Compound & Symmetry & Method & Shear sound speed (polycrystalline) [km s⁻¹] & Debye temperature derived from elastic moduli [K] & experiment \\
\hline
In3Zn3Co3Zr2Hf & No. 44 & DFT-PBEsol & 2.127 & 284.4 & - \\
Mo2BC & No. 38 & hybrid DFT (HSE06) & 4.082 & 633.8 & Mo2BC (complex orthorhombic, Cmcm): Debye temperature 529 K (calorimetric, nominal composition) \\
In2CuAgSe3S & No. 1 & DFT-PBEsol & 1.821 & 209.5 & - \\
Cu8RhNi & No. 10 & hybrid DFT (HSE06) & 2.500 & 364.7 & - \\
Y2Se3 & No. 12 & DFT (LDA) & 2.450 & 270.2 & - \\
IrNi & Pmmn & hybrid DFT (HSE06) & 2.848 & 409.3 & - \\
Bi2Ag2Ba2SeS5 & No. 6 & MACE-MPA-0+D3(BJ) (machine-learned potential) & 1.840 & 206.2 & - \\
Al2GaN2Sb & No. 4 & DFT-PBEsol & 3.474 & 469.5 & - \\